Simulation summary

Crystal	Symmetry	System	Functional	Surface energy per unit area [J/m²]
Sr2CdAs2	Cmc21	(100) surface, ending in Sr2CdAs2 over Sr2CdAs2	r2SCAN+rVV10	1.07